Computed values

crystal; symmetry; case; theory; remark; result
indium gallium zinc oxide; P2/m, No. 10; hydrogen-fluorine pair (H(i)–F(i)), Ga and Zn ordered in rows, charge 0, atom: Ga with 5 O at 1.90 to 2.08 Å and 1 F at 1.93 Å, 1.9 Å from the defect; HSE06 ΔSCF on r²SCAN geometries; such values missed their lab check, which had only other elements; change in gallium 2p binding energy from its perfect-crystal value -0.05 eV
methylated amorphous SiO2 with 2.8 × 10¹⁴ Si-CH3/cm² and 1.4 × 10¹⁴ OH/cm² (SiOCH model); -; "reaction Hhfac → hfac* + H* (by O-H scission, opening one of the surface's Si-O bonds; Hhfac = hexafluoroacetylacetone (enol)), surface cell area 1.45 nm²"; rev-vdW-DF2//r²SCAN+rVV10; "not checked against measurements; one patch of a glass that a learned potential made; the slab may have a lower form"; reaction energy from the separated reactants to the adsorbed products 0.36 eV